Relaxed structures from a DFT study of these cases:
- the reaction C2H5S2* → C2H4S + S* + H* at a full inhibitor layer of 1,2-ethanedithiol (bound by ethanedithiol + NH2* → C2H5S2* + NH3; 3.4 per nm²) on amorphous Si3N4 with 4.3 NH2 and 4.3 NH per nm²
- the reaction C2H5S2* + H* → ethanedithiol at a full inhibitor layer of 1,2-ethanedithiol (bound by ethanedithiol + NH2* → C2H5S2* + NH3; 3.4 per nm²) on amorphous Si3N4 with 4.3 NH2 and 4.3 NH per nm²

They can include metastable forms and reference structures, such as a clean host or a free molecule. Learned potentials proposed many of the starting structures, and made any amorphous part.

A slab (C8H40N42S8Si31), relaxed in r2SCAN+rVV10 with the first 39 atoms held:
129
Lattice="10.7284 0 0 0.5929 10.8538 0 0 0 27.5" pbc="T T F"
H 2.188 4.547 6
H 5.754 2.33 6.18
H 10.494 4.261 6.169
H 3.997 7.335 6.398
H 6.981 8.052 6.417
H 3.483 2.948 6.589
H 6.258 10.457 6.727
H 5.228 4.859 6.786
Si 1.007 4.577 6.898
H 1.956 8.568 7.009
H 10.335 1.802 7.178
N 3.734 6.919 7.282
Si 5.192 1.868 7.478
N 3.711 2.662 7.536
N 8.811 6.255 7.483
H 2.967 10.382 7.474
N 5.474 0.144 7.553
H 8.732 0.884 7.605
H 11.187 8.916 7.608
N 0.959 6.191 7.706
Si 7.428 7.49 7.714
N 8.138 0.096 7.828
Si 4.791 5.75 7.882
Si 2.231 7.385 7.867
N 10.335 8.554 8.019
N 1.193 3.546 8.275
Si 10.277 6.88 8.401
N 3.258 10.443 8.433
Si 10.619 2.415 8.501
N 6.178 6.616 8.522
Si 6.697 0.455 8.707
N 6.376 2.136 8.839
Si 2.889 3.427 8.774
Si 9.291 9.658 8.783
Si 8.696 4.95 8.914
N 7.897 8.588 8.904
N 9.094 3.269 8.985
N 3.942 4.813 9.137
N 2.371 7.853 9.543
Si 2.261 0.799 9.623
N 0.54 1.15 9.584
Si 3.471 9.264 9.64
Si 7.495 3.022 9.846
N 9.795 5.956 9.79
N 7.262 4.729 9.874
N 3.088 2.263 9.998
N 4.97 8.644 10.039
Si 6.62 8.931 10.007
Si 6.409 6.173 10.198
N 7.097 10.53 10.339
N 9.65 10.527 10.321
Si 3.934 5.086 10.823
N 3.424 10.563 10.815
Si 10.524 0.29 10.932
N 7.033 7.585 11.031
Si 1.957 7.058 11.096
N 5.014 6.287 11.234
N 2.315 5.34 11.278
N 7.773 2.45 11.466
Si 10.005 5.736 11.485
Si 8.417 10.359 11.499
Si 3.674 2.441 11.619
N 4.661 3.788 11.614
Si 4.688 7.934 11.64
N 0.963 9.703 11.638
N 11.095 7.072 11.702
N 10.558 4.106 11.788
N 3.027 7.983 12.144
N 4.76 1.249 12.214
Si 8.161 7.417 12.199
N 10.49 1.364 12.329
Si 9.459 2.798 12.334
Si 4.389 10.687 12.267
Si 1.451 4.253 12.372
Si 10.661 8.565 12.431
N 8.959 8.874 12.366
H 5.042 4.057 12.52
Si 6.473 1.756 12.571
N 2.243 2.702 12.581
N 8.715 5.954 12.554
N 5.286 9.241 12.644
N 7.401 0.367 12.905
Si 2.142 9.35 12.851
Si 1.305 1.413 13.292
N 2.953 10.806 13.33
H 3.684 5.772 13.469
H 5.352 9.036 13.64
H 7.925 10.665 13.747
N 9.116 3.278 13.915
N 0.876 8.744 13.883
H 8.733 4.217 13.966
S 1.499 5.207 14.317
S 6.194 2.906 14.395
C 3.318 5.451 14.442
H 0.992 7.928 14.476
H 3.918 2.044 14.634
H 8.676 2.675 14.587
H 5.438 0.026 14.671
H 9.275 0.561 14.71
H 3.781 4.496 14.697
C 4.822 2.009 15.239
H 5.905 5.642 15.165
S 1.039 1.946 15.339
H 9.811 5.556 15.258
H 3.176 7.45 15.262
S 5.472 6.899 15.38
C 3.684 6.504 15.465
C 5.217 0.586 15.58
H 9.613 9.02 15.593
H 1.253 10.403 15.62
S 8.882 6.434 15.675
H 3.563 10.745 15.652
C 9.468 0.506 15.782
C 0.232 0.458 16.042
H 4.64 2.587 16.148
H 6.121 0.563 16.188
H 9.026 1.386 16.255
H 3.431 6.197 16.481
S 9.147 9.941 16.46
S 4.556 10.535 16.538
H 0.462 7.694 16.913
H 0.453 0.486 17.11
H 0.769 5.968 17.122
C 9.439 6.53 17.411
C 10.926 6.816 17.505
H 9.184 5.612 17.94
H 8.858 7.342 17.852
S 0.771 7.051 19.215
H 10.888 8.232 19.407
